Calculated properties

Compound & Symmetry & Functional & ion-clamped dielectric constant (r²SCAN) \\
\hline
Sr2YNbO6 & #225 & r²SCAN & 4.20 \\
Ga2Si2O7 & C2/c & r²SCAN & 2.99 \\
CdCN2 & #166 & r²SCAN & 4.14 \\
MgAl2GeN4 & Pmn21 & r²SCAN & 4.41 \\
VBO4 & #20 & r²SCAN & 3.47 \\
K2CuTaSe4 & #70 & r²SCAN & 4.73 \\
calcite-type InBO3 & - & r²SCAN & 3.42 \\
Ga2GeO5 & #58 & r²SCAN & 3.28 \\
ordered In1.5Ga0.5O3 & #148 & r²SCAN & 4.23 \\
AgAl3As2Te2 & #115 & r²SCAN & 8.01 \\
Cu2BeSiTe4 & #82 & r²SCAN & 10.47 \\
Mg5ZnO6 & #12 & r²SCAN & 3.23 \\
Ga2TeS2 & #109 & r²SCAN & 6.01 \\
ZrSnTe4 & #36 & r²SCAN & 11.45 \\
SrZrO3 & #63 & r²SCAN & 4.24 \\
CdGaSbS & R3m & r²SCAN & 9.35 \\